Simulation summary

compound  symmetry  case  method  remark  static dielectric constant  lab value
LiVF6  C2/m, No. 12  -  r2SCAN+D3(BJ)  -  7.2  -
K2O  Pnma, No. 62  -  r²SCAN  -  11.0  K2O (Fm-3m): static permittivity = 16 (at 450 MHz)
Y2S2Te  P-3m1, No. 164  -  PBEsol  -  16.9  -
ceria (CeO2)  -  -  PBEsol  -  28.2  static permittivity = 26 (bulk)
RbMgSb  P4/nmm  at 1.5 GPa  PBEsol  doubtful  11.5  -
Rb2TiCl4Br2  I4/mmm  -  r²SCAN  -  7.6  -
Ba2BiNbO6  C2/m, No. 12  +1.6% uniaxial strain along [001], other dimensions held  PBEsol  -  299.7  -
InGa2Al2N5  Cm  -  PBEsol  -  10.3  -
K3AuC4N4  R3c, No. 161  -  r²SCAN  -  6.0  -
HfPdGe  F-43m, No. 216  -  PBEsol  -  22.0  -
BeCd4Se5  I-4  -  PBEsol  doubtful  10.9  -
MgGa2SiSb4  I-42m, No. 121  -  r²SCAN  doubtful  15.0  -
Rb2AuCuSe2  C2/m, No. 12  -1% uniaxial strain along [100]  r²SCAN  -  7.3  -
ordered Sr0.75Ca0.25S  Cmmm, No. 65  -  r²SCAN  -  10.9  -
MgIn2Te4  I-42m, No. 121  -  r²SCAN  doubtful  10.4  -
MgInAlSe4  I-4  +1.5% biaxial strain in the (110) plane  r²SCAN  -  8.2  -
Sr4Sb2O  I4mm, No. 107  -1.2% biaxial strain in the (001) plane  PBEsol  doubtful  20.3  -
CaSnF6  P312  at 4 GPa  r²SCAN  -  6.1  -
MgSc2SiO6  R-3, No. 148  -  PBEsol  -  15.7  -
YNbO4  I41/amd, No. 141  on the lattice of YVO4  r²SCAN  -  9.7  -
ordered Mg0.6Zn0.4S0.6Se0.4  R3m, No. 160  -  PBEsol  -  8.0  -
ordered Cs0.5K0.5NaTe  P4mm, No. 99  -  PBEsol  -  9.7  -
FrBrCl  C2/m, No. 12  at 3 GPa  PBEsol  -  8.1  -
In3Al4P7  R3m, No. 160  +1.2% uniaxial strain along [1-100]  PBEsol  -  11.8  -
ordered Sr0.8Ba0.2O  I4/mmm, No. 139  -  r²SCAN  -  26.5  -
ordered Cd0.6Zn0.4S0.6Se0.4  R3m, No. 160  -  PBEsol  doubtful  10.2  -
Sr2Zn2O2SeTe  P3m1, No. 156  -  PBEsol  doubtful  11.6  -
Cu2AgC3N3S3  Cm, No. 8  -  PBEsol  -  5.8  -
PbCO2Cl  C2/m  -  PBEsol  -  30.8  -
LaY3Pd4O10  Pm  -1.2% biaxial strain in the (001) plane  PBEsol  -  18.1  -
Li3BrICl  Cc, No. 9  -0.75% biaxial strain in the (100) plane  PBEsol  -  5.0  -
CsRbAu2H6  I-4m2  -  PBEsol  -  9.5  -